Calculated properties

crystal, space group, system, method, remark, result, experiment
MgNiSi, Pnma, -, HSE06, -, DOS within ~0.4 eV of EF 0.285 states/eV per atom, -
MgLiCsS₂, I-4m2, -, r2SCAN, -, harmonic average of the effective mass of holes over crystal directions 1.621 m0, -
wurtzite MgTe, P63mc, "Pd substituting for Mg, 1 in 36", LDA, -, M_tot per cell 2.005 μB; maximum local spin moment 0.686 μB, -
PdNiCo₆Fe, Cm, -, r2SCAN, -, calculated density 9.300 g/cm3; mean NN distance 2.439 Å; cell parameter a 13.00 Å; lattice parameter b 2.548 Å; cell length c 7.492 Å; lattice parameter β (conventional cell) 124.2 °, -
Mo₄VTi₇Zr₄, I4/mmm, intermediate pair configuration, r2SCAN, -, shortest V···V pair distance d_min 3.869 Å, -
Ac₂PH₂Br, P-3m1, "neutral point defect Oᵢ, 24-atom supercell, referenced to the pure elements", HSE06, doubtful: it includes the strain energy of another functional's geometry, defect formation enthalpy ΔHf -3.6 eV, -
In₄P₃Sb, R3m, -, HISS, -, calculated widest band gap in the vicinity of the Fermi level 0.220 eV; calculated energy gap between occupied and unoccupied states 0.220 eV, -
TiAg₂Cs₂Te₄, P2, -, PBEsol, -, harmonic average of the effective mass of holes over crystal directions 0.658 m0, -
Ag₅Au₄Pd, P4/mmm, "neutral point defect Pd(Au) (site 2 of 2), 40-atom supercell, referenced to the pure elements", r2SCAN, -, defect formation enthalpy ΔHf -0.2 eV, -
ZnCaSi, P6₃/mmc, -, MS-B86bl, -, DOS within ~0.2 eV of EF 0.220 states/eV per atom, -
Zn8SSe7, Cm, "neutral S-on-Se antisite (site 5 of 5), 32-atom cell, from the pure elements", HSE06, -, defect formation enthalpy ΔHf -0.2 eV, -
(0 1 0) In₂F₃ surface, C2/m, film thickness 4.3 Å, AM05, -, ionisation energy 5.8 eV, -
PuSb, Fm-3m, -, optPBE-vdW, -, E_form -0.8 eV per atom, "formation enthalpy = -150 kJ/mol, or -0.77732 eV/atom (298 K)"
(1 1 0) Al₈Cu₃Ag₂ surface, Cmmm, film thickness 20.5 Å, AM05, -, DOS within ~0.2 eV of EF 0.277 states/eV per atom, -
Hg₃Cd₂Se₂Te₃, Cm, -, r2SCAN, -, cell parameter a 7.859 Å; lattice parameter b 4.538 Å; cell length c 18.68 Å, -
Ir₃Zr₂Mg, P4/mmm, "point defect Ni(Ir) (next to 6 Ir, 4 Mg and 4 Zr), substitution level 1/12", LDA, -, DOS within ~0.4 eV of EF 0.566 states/eV per atom, -